Calculations on Ta$_{2}$W$_{2}$Mo (space group C2/m) with hybrid DFT (HSE06) yield a ΔE$_{f}$ of -0.10 eV/atom. Calculations on LuCuSe$_{2}$ (space group R$\bar{3}$m) with PET-MAD-S 1.6 (machine-learned potential) yield a ΔE$_{f}$ of -1.21 eV/atom.